DFT results

At the rev-vdW-DF2 level, ordered Sn0.5Ge0.5S in P21/c, monoclinic (2/2 superlattice) (remark: doubtful) shows a hole effective mass (harmonic mean over directions) of 0.322 m_e.

According to DFT-HSE06, Sr2Li2BiSbTe6 in P-1, triclinic (2/2 superlattice) has a density of 5.487 g/cm3, a mean nearest-neighbour distance of 2.951 Å, a unit cell dimension a of 8.907 Å, a cell length b of 9.255 Å, a unit-cell edge length c of 9.716 Å and an average nearest-neighbor distance around Bi (CN = 6) of 3.135 Å.

At the DFT-r2SCAN level, FePtAuCu in I-4m2, tetragonal shows a unit cell dimension a of 3.957 Å, a unit-cell edge length c of 7.278 Å, a density of 14.90 g/cm3, a mean nearest-neighbour distance of 2.688 Å and an average nearest-neighbor distance around Au (CN = 12) of 2.725 Å.

According to DFT-PBEsol, Nb2CrRh in P4/mmm has a volume per atom of 14.9 Å3/atom.

At the PBE0@PBE level, a two-dimensional (2D) nanosheet of HfSSe (bilayer, one layer rotated by 180°, Se directly above S) (remark: doubtful) shows an ionization potential (IP) of 6.56 eV.

According to SOGGA, a two-dimensional (2D) nanosheet of Mn2SSe2 (bilayer, one layer rotated by 180°, Se directly above Se) has an electron work function of 5.26 eV.

At the DFT (LDA) level, TiAg3 in Pmmn, orthorhombic shows a DOS within ~0.4 eV of E_F of 0.760 states/eV per atom.

According to r²SCAN+D4, Mg3ZnSeSTe2 in Pmm2, orthorhombic (1/1 superlattice) has a hole effective mass (harmonic mean over directions) of 0.594 m_e.

At the SCAN level, tetragonal AgInS2 (remark: doubtful: it includes the strain energy of another functional's geometry) shows a ΔE_f of -0.58 eV/atom.

At the optB88-vdW level, PdCuTe2Se2 in P2/m, monoclinic (1/1 superlattice) (remark: doubtful: it includes the strain energy of another functional's geometry) shows a ΔE_f of -0.14 eV/atom.

According to r²SCAN-L, ZrTiPt2Ni2Cd2 in P-4m2, tetragonal (1/1 superlattice) (remark: doubtful: it includes the strain energy of another functional's geometry) has a ΔE_f of -0.43 eV/atom.

According to DFT-r2SCAN, BaCuSeF in P4/nmm, tetragonal (remark: doubtful: it includes the strain energy of another functional's geometry) has a ΔE_f of -2.26 eV/atom.